Computed values

* SrF2 (Fm-3m), fluorite-type structure, in shear on (001) along [110], other stresses relaxed: r2SCAN meta-GGA (remark: past the first instability in r2SCAN) bond length d of the most stretched F–F pair at a shear strain of 24.5% 3.207 angstrom, bond length d of the most stretched F–F pair at a shear strain of 28% 3.316 angstrom, bond length d of the most stretched F–F pair at a shear strain of 31.5% 3.441 angstrom